Simulation summary

crystal & space group & case & functional & result \\
\hline
Al$_3$Ni$_2$Co & P2$_1$/m & (010)-oriented surface, 4.0 Å film & DFT-LDA & mean density of states in a window of roughly ±0.2 eV centred on E$_F$ 0.826 states/eV per atom \\
Os$_2$P$_2$NCl & Pc & (010)-oriented surface, 5.6 Å film & HSE06@PBE & theoretical band-gap energy 0.70 eV \\
Ge & - & (110)-oriented surface, 8.0 Å film, hydrogen-capped & RPBE & valence band maximum below the vacuum level 4.48 eV \\
TiSe$_2$ & - & point defect Sb$_{Ti}$ in a sheet, under +3% of biaxial strain in its plane, 8.33% Sb & GFN1-xTB (tight binding) & mean density of states in a window of roughly ±0.4 eV centred on E$_F$ 0.965 states/eV per atom \\